gaseous C2F5I (name: pentafluoroiodoethane) was studied in binary-encounter-Bethe (BEB) theory on Hartree-Fock orbitals with an ωB97M-V threshold (remark: not checked against measurements), where its total EI cross section (100 eV) equals 11.5 Å², its total EI cross section (200 eV) equals 10.0 Å², its total EI cross section (500 eV) equals 6.43 Å² and its total EI cross section (1000 eV) equals 4.05 Å². Within binary-encounter-Bethe (BEB) theory on Hartree-Fock orbitals with an ωB97M-V threshold, gaseous HfCl3I (name: trichloroiodohafnium) (remark: not checked against measurements; Hartree-Fock's electronic state may differ from DFT's) is found to have a total EI cross section (100 eV) of 16.4 Å², a total EI cross section (200 eV) of 12.5 Å², a total EI cross section (500 eV) of 7.15 Å² and a total EI cross section (1000 eV) of 4.28 Å². gaseous AlBr3(SMe2) (name: tribromo(dimethyl sulfide)aluminium) was studied in binary-encounter-Bethe (BEB) theory on Hartree-Fock orbitals with an ωB97M-V threshold (remark: not checked against measurements), where its total EI cross section (100 eV) equals 21.6 Å², its total EI cross section (200 eV) equals 16.4 Å², its total EI cross section (500 eV) equals 9.23 Å² and its total EI cross section (1000 eV) equals 5.50 Å². Within binary-encounter-Bethe (BEB) theory on Hartree-Fock orbitals with an ωB97M-V threshold, gaseous SbO(OH) (name: hydroxooxoantimony) (remark: not checked against measurements) is found to have a total EI cross section (100 eV) of 7.02 Å², a total EI cross section (200 eV) of 5.75 Å², a total EI cross section (500 eV) of 3.46 Å² and a total EI cross section (1000 eV) of 2.12 Å². gaseous SbF4 (name: antimony tetrafluoride) was studied in binary-encounter-Bethe (BEB) theory on Hartree-Fock orbitals with an ωB97M-V threshold (remark: not checked against measurements), where its total EI cross section (100 eV) equals 6.61 Å², its total EI cross section (200 eV) equals 6.13 Å², its total EI cross section (500 eV) equals 4.08 Å² and its total EI cross section (1000 eV) equals 2.61 Å². gaseous HfCl4(AsH3) (name: (arsine)tetrachlorohafnium) was studied in binary-encounter-Bethe (BEB) theory on Hartree-Fock orbitals with an ωB97M-V threshold (remark: not checked against measurements; Hartree-Fock's electronic state may differ from DFT's), where its total EI cross section (100 eV) equals 19.2 Å², its total EI cross section (200 eV) equals 14.9 Å², its total EI cross section (500 eV) equals 8.53 Å² and its total EI cross section (1000 eV) equals 5.12 Å². gaseous SiF3(dmae) (name: (2-dimethylaminoethoxy)trifluorosilane) was studied in binary-encounter-Bethe (BEB) theory on Hartree-Fock orbitals with an ωB97M-V threshold (remark: not checked against measurements), where its total EI cross section (100 eV) equals 17.3 Å², its total EI cross section (200 eV) equals 14.9 Å², its total EI cross section (500 eV) equals 9.31 Å² and its total EI cross section (1000 eV) equals 5.79 Å². gaseous InCl3(CO) (name: carbonyltrichloroindium) was studied in binary-encounter-Bethe (BEB) theory on Hartree-Fock orbitals with an ωB97M-V threshold (remark: not checked against measurements), where its total EI cross section (100 eV) equals 14.7 Å², its total EI cross section (200 eV) equals 11.9 Å², its total EI cross section (500 eV) equals 7.18 Å² and its total EI cross section (1000 eV) equals 4.41 Å². gaseous WSF4 (name: tetrafluorosulfidotungsten) was studied in binary-encounter-Bethe (BEB) theory on Hartree-Fock orbitals with an ωB97M-V threshold (remark: not checked against measurements; Hartree-Fock's electronic state may differ from DFT's), where its total EI cross section (100 eV) equals 9.95 Å², its total EI cross section (200 eV) equals 8.83 Å², its total EI cross section (500 eV) equals 5.70 Å² and its total EI cross section (1000 eV) equals 3.60 Å². Within binary-encounter-Bethe (BEB) theory on Hartree-Fock orbitals with an ωB97M-V threshold, gaseous GeF2Cl (name: chlorodifluorogermyl radical) (remark: not checked against measurements) is found to have a total EI cross section (100 eV) of 7.17 Å², a total EI cross section (200 eV) of 6.07 Å², a total EI cross section (500 eV) of 3.76 Å² and a total EI cross section (1000 eV) of 2.33 Å². gaseous Sn(NCO)4 (name: tetrakis(isocyanato)tin) was studied in binary-encounter-Bethe (BEB) theory on Hartree-Fock orbitals with an ωB97M-V threshold (remark: not checked against measurements), where its total EI cross section (100 eV) equals 17.6 Å², its total EI cross section (200 eV) equals 15.2 Å², its total EI cross section (500 eV) equals 9.49 Å² and its total EI cross section (1000 eV) equals 5.90 Å². Within binary-encounter-Bethe (BEB) theory on Hartree-Fock orbitals with an ωB97M-V threshold, gaseous MoO2Cl(OEt) (name: chloro(ethoxo)dioxomolybdenum) (remark: not checked against measurements; Hartree-Fock's electronic state may differ from DFT's) is found to have a total EI cross section (100 eV) of 14.8 Å², a total EI cross section (200 eV) of 12.5 Å², a total EI cross section (500 eV) of 7.66 Å² and a total EI cross section (1000 eV) of 4.73 Å².